Computed values

We ran r2SCAN+rVV10 on Ga3Mo4Se10S (P321) (no spin) and found that its density ρ is 5.82 g/cc and its cohesive energy is 4.25 eV atom⁻¹.